Simulation summary

Calculations on a neutral vacancy on the N sublattice in willemite-II Si3N4 (28-atom cell) with r2SCAN yield a mean radial displacement of the defect's first coordination shell (positive outward) of -0.049 Å and a displacement d_max of the most displaced host atom of 0.071 Å. Calculations on neutral Ga on the Sc site in Al2GaScO6 (R3) (40-atom cell) with PBEsol yield a mean radial displacement of the defect's first coordination shell (positive outward) of -0.064 Å and a displacement d_max of the most displaced host atom of 0.112 Å. With PBEsol, we obtain for a neutral vacancy on the Al sublattice (site 1 of 3) in AlGaSb2 (Pm) (24-atom cell) a mean radial displacement of the defect's first coordination shell (positive outward) of -0.298 Å and a displacement d_max of the most displaced host atom of 0.374 Å. With PBE, we obtain for a neutral vacancy on the Ti sublattice (site 1 of 4) in WTi9Ge6 (Amm2) (32-atom cell) a mean radial displacement of the defect's first coordination shell (positive outward) of -0.064 Å and a displacement d_max of the most displaced host atom of 0.177 Å. With PBEsol, we obtain for a neutral vacancy on the Zr sublattice in ZnNi4Zr (F-43m) (24-atom cell) a mean radial displacement of the defect's first coordination shell (positive outward) of -0.065 Å and a displacement d_max of the most displaced host atom of 0.330 Å. Calculations on a neutral vacancy on the Si sublattice (8-fold site) in C49-TiSi2 (30-atom cell) with r2SCAN yield a mean radial displacement of the defect's first coordination shell (positive outward) of -0.016 Å and a displacement d_max of the most displaced host atom of 0.086 Å. Calculations on a neutral Hg-on-La antisite in LaHg2 (P6/mmm) (36-atom cell) with PBEsol yield a mean radial displacement of the defect's first coordination shell (positive outward) of -0.014 Å and a displacement d_max of the most displaced host atom of 0.106 Å. With PBEsol, we obtain for a neutral Ni vacancy in LiAlNi4Se8 (I-4m2) (28-atom cell) a mean radial displacement of the defect's first coordination shell (positive outward) of 0.006 Å and a displacement d_max of the most displaced host atom of 0.654 Å. Calculations on a neutral vacancy on the Sb sublattice (next to 4 In) in GaIn2Sb3 (P3m1) (24-atom cell) with PBEsol yield a mean radial displacement of the defect's first coordination shell (positive outward) of -0.327 Å and a displacement d_max of the most displaced host atom of 0.976 Å. Calculations on a neutral vacancy on the O sublattice (site 1 of 4) in Nb2YLaO8 (C2) (24-atom cell) with PBEsol yield a mean radial displacement of the defect's first coordination shell (positive outward) of 0.025 Å and a displacement d_max of the most displaced host atom of 0.132 Å. Calculations on a neutral Na vacancy in NaAlI4 (Pnma) (24-atom cell) with r2SCAN yield a mean radial displacement of the defect's first coordination shell (positive outward) of 0.000 Å and a displacement d_max of the most displaced host atom of 0.130 Å. With PBE, we obtain for a neutral vacancy on the O sublattice (next to 6 Zn) in ZnMgO2 (R-3m) (32-atom cell) a mean radial displacement of the defect's first coordination shell (positive outward) of -0.076 Å and a displacement d_max of the most displaced host atom of 0.475 Å. With PBE, we obtain for a neutral S vacancy (site 3 of 6) in Ga3AlS6 (Cm) (30-atom cell) a mean radial displacement of the defect's first coordination shell (positive outward) of -0.003 Å and a displacement d_max of the most displaced host atom of 0.834 Å. With PBE, we obtain for neutral Al on the In site (site 3 of 4) in AlIn4ScN6 (Cm) (36-atom cell) a mean radial displacement of the defect's first coordination shell (positive outward) of -0.219 Å and a displacement d_max of the most displaced host atom of 0.236 Å. With r2SCAN, we obtain for neutral As on the In site in CuPt-ordered GaInAs2 (R3m) (28-atom cell) a mean radial displacement of the defect's first coordination shell (positive outward) of -0.019 Å and a displacement d_max of the most displaced host atom of 0.103 Å. Calculations on a neutral Ga-on-Se antisite (site 4 of 4) in Ga2SeS (P3m1) (48-atom cell) with PBE+D3(BJ) yield a mean radial displacement of the defect's first coordination shell (positive outward) of 0.277 Å and a displacement d_max of the most displaced host atom of 0.663 Å. With PBE, we obtain for a neutral vacancy on the Zn sublattice in ZnTe (I-4m2) (under -1.2% of biaxial strain in the (001) plane, 32-atom cell) a mean radial displacement of the defect's first coordination shell (positive outward) of -0.183 Å and a displacement d_max of the most displaced host atom of 0.184 Å. Calculations on a neutral vacancy on the Al sublattice in Al2YLaO6 (R32) (40-atom cell) with PBEsol yield a mean radial displacement of the defect's first coordination shell (positive outward) of 0.119 Å and a displacement d_max of the most displaced host atom of 0.566 Å. Calculations on a neutral vacancy on the Sr sublattice (site 2 of 2) in Sr3P4 (P1) (28-atom cell) with r2SCAN yield a mean radial displacement of the defect's first coordination shell (positive outward) of 0.023 Å and a displacement d_max of the most displaced host atom of 0.157 Å. With r2SCAN, we obtain for neutral Zn on the Cd site (site 2 of 3) in ZnCdSeTe (Cm) (24-atom cell) a mean radial displacement of the defect's first coordination shell (positive outward) of -0.134 Å and a displacement d_max of the most displaced host atom of 0.172 Å. Calculations on a neutral Y vacancy in YAuCu4 (F-43m) (24-atom cell) with PBE yield a mean radial displacement of the defect's first coordination shell (positive outward) of -0.045 Å and a displacement d_max of the most displaced host atom of 0.057 Å. With PBE+D3(BJ), we obtain for a neutral vacancy on the Se sublattice (site 4 of 4) in HfSSe (Pm) (24-atom cell) a mean radial displacement of the defect's first coordination shell (positive outward) of 0.039 Å and a displacement d_max of the most displaced host atom of 0.051 Å. Calculations on a neutral P vacancy (site 2 of 2) in In4P2AsSb (R3m) (32-atom cell) with PBE yield a mean radial displacement of the defect's first coordination shell (positive outward) of -0.280 Å and a displacement d_max of the most displaced host atom of 0.661 Å. Calculations on neutral Nb on the Ta site in Al6NbTa (Cmmm) (32-atom cell) with PBEsol yield a mean radial displacement of the defect's first coordination shell (positive outward) of 0.001 Å and a displacement d_max of the most displaced host atom of 0.004 Å.